Simulation summary

| crystal | space group | functional | remark | excess enthalpy over a mechanical mixture of F-43m CdTe and F-43m CdS [meV atom⁻¹] |
|---|---|---|---|---|
| cubic ordered CdTe0.75S0.25 | P-43m | WC | doubtful: it includes the strain energy of another functional's geometry | 26.39 |